Calculated properties

At the WC level, Al₇Pt₄Co (space group P2/m) (under an applied pressure of 4 GPa) shows a density of states within about 0.4 eV of the Fermi energy of 0.443 states/eV per atom.
At the LDA level, AlInN₂ (space group Cm) (-3% [100] uniaxial strain) shows an average volume per atom of 12.3 Å^3/atom.
At the LDA level, TiZrO4 (space group R-3m) (remark: doubtful) shows an average electron effective mass of 1.65 mₑ.
At the PBE+D3(BJ) level, ReVMo₂S₈ (space group P-6m2) (+1% isotropic strain within the (0001) plane) shows a theoretical bandgap energy of 0.00 eV.
According to PBE+D3, AlIn₃P₂As₂ (space group R3m) (remark: doubtful: it includes the strain energy of another functional's geometry) has an enthalpy of formation of -0.30 eV/atom.
According to r2SCAN, WHfO₅ (space group Pmn2₁) (-0.5% [001] uniaxial strain) has an average volume per atom of 14.2 Å^3/atom.
According to HSEsol, Hf3ZrO8 (space group Amm2) has a theoretical bandgap energy of 5.94 eV.
According to LDA, TaAlCl₈ (space group P2) has a directionally averaged hole effective mass (harmonic mean) of 2.748 mₑ.
According to PBEsol, SrHfTa2O8 (space group Cm) (-1.5% biaxial strain in the (001) plane) has a directionally averaged hole effective mass (harmonic mean) of 2.086 mₑ, a total energy per atom referenced to zero strain of 4.648 meV per atom and a ⟨σ_∥⟩ (tension positive) of -3.465 GPa.
According to PBEsol, Ca4GeN4 (space group P21/c) (remark: doubtful) has a directionally averaged hole effective mass (harmonic mean) of 1.160 mₑ.
At the MACE-MPA-0+D3(BJ) (machine-learned potential) level, ZnHgTe₂ (space group R3m) shows a Voigt–Reuss–Hill shear modulus of 15.48 GPa, a VRH Young's modulus of 41.71 GPa, an elastic stiffness c11 of 70.23 GPa, an elastic stiffness c12 of 34.90 GPa, an elastic stiffness c13 of 29.32 GPa and an elastic stiffness c33 of 82.68 GPa.
At the r2SCAN level, AlKSTe (space group Pmm2) (under an applied pressure of 4.5 GPa) shows an average volume per atom of 28.8 Å^3/atom.
At the PBE level, K2TaNbO6 (space group P4/mmm) (+1.2% uniaxial strain along [001]) (remark: without LO-TO splitting) shows a highest Γ-point phonon frequency of 741 cm⁻¹.
At the PBE level, a 2D form of InSe (indium monoselenide) (biaxial strain ε_∥ = -0.5%) shows an E_vac − E_VBM of 5.97 eV.
At the r2SCAN+D3(BJ) level, Hf₃S₂Se₃Te (space group P3m1) shows an enthalpy of formation of -1.56 eV/atom.
At the PBEsol level, ScVAs2 (space group R-3m) (+1.6% biaxial strain in the (0001) plane) shows a magnetization M of 0.42 Bohr magnetons per atom.
At the PBEsol level, Rh₃La (space group R-3m) shows a lattice parameter a of 5.274 Å, a c of 26.31 Å, a mass density of 10.55 g/cm3, an avg. NN distance r_NN of 2.726 Å, a min. La–1NN distance of 3.045 Å and a longest center-to-vertex distance in the La coordination polyhedron of 3.652 Å. As measured, it has a = 5.326, c = 26.46 Å (PuNi3 type, high-temperature form, X-ray diffraction).
According to PBEsol+D3, Ga₆ZnSiN₈ (space group Pm) has a theoretical lowest direct band-gap energy E_dir of 1.628 eV.
According to r2SCAN, delta-AuSn (space group P63/mmc) (-2% uniaxial strain along [11-20]) has a density of states within about 0.2 eV of the Fermi energy of 0.312 states/eV per atom, an average v_F of 11.82 10⁵ m/s and an applied uniaxial stress (σ > 0 for tension) of -0.616 GPa.
At the r2SCAN level, La2Si2O7 (space group P21/m) (+1% biaxial strain in the (001) plane) shows a softest optical mode frequency at q = 0 (negative if unstable) of 56.78 cm⁻¹, a mean electronic dielectric constant ε_∞ of 3.135 and a mean long-wavelength refractive index of 1.770. In experiments on unstrained La2Si2O7 (phase not stated), the refractive index is 1.762 (at 589 nm, greatest principal value).
At the PBE level, FeMnC₂O₆ (space group R-3) (+3% isotropic strain within the (0001) plane) shows an average volume per atom of 10.5 Å^3/atom.
At the SCAN level, GaAlNAs (space group P3m1) shows a density of states within about 0.2 eV of the Fermi energy of 0.094 states/eV per atom.
According to PBE, chalcopyrite lithium indium telluride (+1.5% isotropic strain within the (001) plane) has a perpendicular strain ε_⊥ along the (001) normal of -1.710 %.
According to PBEsol, Zr6BSnSi (space group P-6) has an average volume per atom of 19.2 Å^3/atom.